## IrSbTe [#31]
r2SCAN+rVV10 results
calculated bandgap energy: 0.09 eV